Simulation summary

* Ni3Ca3Si2 (space group Pnma, orthorhombic): DFT (PBEsol) resistivity rise at 300 K 0.37 % per K, resistivity at 77 K 6.9 μΩ cm, resistivity of 8nm wire along best of three axes at 300 K 34 μΩ cm, current weighted mean free path at 300 K 5.5 nm, Drude lifetime at 300 K 17 fs, electronic thermal conductivity by Wiedemann Franz at 300 K 15 W/(m K)
* Sc4S3 (space group Cmmm, orthorhombic): r2SCAN meta-GGA resistivity rise at 300 K 0.38 % per K, resistivity at 77 K 5.8 μΩ cm, resistivity of 8nm wire along best of three axes at 300 K 58 μΩ cm, current weighted mean free path at 300 K 5.1 nm, Drude lifetime at 300 K 12 fs, electronic thermal conductivity by Wiedemann Franz at 300 K 15 W/(m K)
* NiLaSi (space group I4_1md, tetragonal): r2SCAN meta-GGA resistivity rise at 300 K 0.36 % per K, resistivity at 77 K 19 μΩ cm, resistivity of 8nm wire along best of three axes at 300 K 120 μΩ cm, current weighted mean free path at 300 K 2.3 nm, Drude lifetime at 300 K 5.8 fs, electronic thermal conductivity by Wiedemann Franz at 300 K 6.4 W/(m K)
* InPd2La (space group P6_3/mmc, hexagonal): r2SCAN meta-GGA resistivity rise at 300 K 0.34 % per K, resistivity at 77 K 4.3 μΩ cm, resistivity of 8nm wire along best of three axes at 300 K 28 μΩ cm, current weighted mean free path at 300 K 7.3 nm, Drude lifetime at 300 K 11 fs, electronic thermal conductivity by Wiedemann Franz at 300 K 37 W/(m K)
* Pt2Nb (space group Immm, orthorhombic): PBEsol + SOC resistivity rise at 300 K 0.36 % per K, resistivity at 77 K 2.1 μΩ cm, resistivity of 8nm wire along best of three axes at 300 K 12 μΩ cm, current weighted mean free path at 300 K 7.9 nm, Drude lifetime at 300 K 10 fs, electronic thermal conductivity by Wiedemann Franz at 300 K 55 W/(m K)
* fluorite-type PtAl2 (space group Fm-3m): r2SCAN meta-GGA resistivity rise at 300 K 0.38 % per K, resistivity at 77 K 1.0 μΩ cm, resistivity of 8nm wire along best of three axes at 300 K 18 μΩ cm, current weighted mean free path at 300 K 13 nm, Drude lifetime at 300 K 11 fs, electronic thermal conductivity by Wiedemann Franz at 300 K 110 W/(m K)
* Ti8ON4 (space group P-4m2, tetragonal): r2SCAN meta-GGA resistivity rise at 300 K 0.42 % per K, resistivity at 77 K 9.1 μΩ cm, resistivity of 8nm wire along best of three axes at 300 K 96 μΩ cm, current weighted mean free path at 300 K 2.4 nm, Drude lifetime at 300 K 6.7 fs, electronic thermal conductivity by Wiedemann Franz at 300 K 8.6 W/(m K)
* PbAl5Ba5 (space group P-6m2, hexagonal): PBEsol + SOC resistivity rise at 300 K 0.35 % per K, resistivity at 77 K 20 μΩ cm, resistivity of 8nm wire along best of three axes at 300 K 110 μΩ cm, current weighted mean free path at 300 K 5.2 nm, Drude lifetime at 300 K 10 fs, electronic thermal conductivity by Wiedemann Franz at 300 K 7.2 W/(m K)
* CaZnGa3 (space group I-4m2): r2SCAN meta-GGA resistivity rise at 300 K 0.35 % per K, resistivity at 77 K 2.3 μΩ cm, resistivity of 8nm wire along best of three axes at 300 K 28 μΩ cm, current weighted mean free path at 300 K 15 nm, Drude lifetime at 300 K 14 fs, electronic thermal conductivity by Wiedemann Franz at 300 K 55 W/(m K)
* Bi2Pd3S2 (space group I2_13, cubic): PBEsol + SOC resistivity rise at 300 K 0.35 % per K, resistivity at 77 K 13 μΩ cm, resistivity of 8nm wire along best of three axes at 300 K 98 μΩ cm, current weighted mean free path at 300 K 7.1 nm, Drude lifetime at 300 K 11 fs, electronic thermal conductivity by Wiedemann Franz at 300 K 12 W/(m K)
* Ni3Mg2Si Laves phase: r2SCAN meta-GGA resistivity rise at 300 K 0.39 % per K, resistivity at 77 K 1.4 μΩ cm, resistivity of 8nm wire along best of three axes at 300 K 17 μΩ cm, current weighted mean free path at 300 K 14 nm, Drude lifetime at 300 K 26 fs, electronic thermal conductivity by Wiedemann Franz at 300 K 55 W/(m K)
* NbSiAs (space group P4/nmm, tetragonal): r2SCAN meta-GGA resistivity rise at 300 K 0.38 % per K, resistivity at 77 K 5.3 μΩ cm, resistivity of 8nm wire along best of three axes at 300 K 87 μΩ cm, current weighted mean free path at 300 K 13 nm, Drude lifetime at 300 K 26 fs, electronic thermal conductivity by Wiedemann Franz at 300 K 18 W/(m K)
* Ga6IrSr (space group P4/mmm, tetragonal): r2SCAN meta-GGA resistivity rise at 300 K 0.35 % per K, resistivity at 77 K 4.3 μΩ cm, resistivity of 8nm wire along best of three axes at 300 K 31 μΩ cm, current weighted mean free path at 300 K 7.2 nm, Drude lifetime at 300 K 7.8 fs, electronic thermal conductivity by Wiedemann Franz at 300 K 32 W/(m K)
* LiNi2Sn (space group Fm-3m): PBEsol + SOC resistivity rise at 300 K 0.35 % per K, resistivity at 77 K 1.7 μΩ cm, resistivity of 8nm wire along best of three axes at 300 K 20 μΩ cm, current weighted mean free path at 300 K 11 nm, Drude lifetime at 300 K 13 fs, electronic thermal conductivity by Wiedemann Franz at 300 K 82 W/(m K)
* CdNi4Lu (space group F-43m, cubic): r2SCAN meta-GGA resistivity rise at 300 K 0.37 % per K, resistivity at 77 K 1.6 μΩ cm, resistivity of 8nm wire along best of three axes at 300 K 29 μΩ cm, current weighted mean free path at 300 K 11 nm, Drude lifetime at 300 K 29 fs, electronic thermal conductivity by Wiedemann Franz at 300 K 64 W/(m K)
* IrYSi3 (space group I4mm, tetragonal): r2SCAN meta-GGA resistivity rise at 300 K 0.39 % per K, resistivity at 77 K 3.3 μΩ cm, resistivity of 8nm wire along best of three axes at 300 K 42 μΩ cm, current weighted mean free path at 300 K 8.7 nm, Drude lifetime at 300 K 11 fs, electronic thermal conductivity by Wiedemann Franz at 300 K 29 W/(m K)